DFT results

| formula | symmetry | system | functional | remark | result |
|---|---|---|---|---|---|
| monoclinic hafnium(IV) oxide | P2₁/c | complex formed by La at the Hf position and Al at the Hf position, minimum-energy configuration at every charge state | DFT-HSE06 | not checked against measurements | lowest principal value of the elastic dipole (positive if it expands the crystal) (charge -2, Fermi level at the valence band top) 0.5 eV; middle principal value of the elastic dipole (positive if it expands the crystal) (charge -2, Fermi level at the valence band top) 9.3 eV; highest principal value of the elastic dipole (positive if it expands the crystal) (charge -2, Fermi level at the valence band top) 24.8 eV |
| wurtzite GaN | P63mc | interstitial W, charge +2, spin 1, about Cs symmetry, nucleus: Ga with 4 N at 1.92 to 1.97 Å, 3.29 Å from the atom with the most spin, mean of 2 alike | DFT-HSE06 | - | net spin on the atom (in its Voronoi cell) 0.011 electrons; net s spin on the atom (in its PAW sphere) 0.002 electrons; net p spin on the atom (in its PAW sphere) 0.002 electrons; net d spin on the atom (in its PAW sphere) 0.001 electrons |